First-principles data

Q: What does TPSS give for CsRbSnI6 (space group F-43m) (remark: doubtful: it includes the strain energy of another functional's geometry)?
A: The alloy formation enthalpy from the Fm-3m parent compounds Cs$_2$SnI$_6$ and Rb$_2$SnI$_6$ is 0.219 meV atom⁻¹.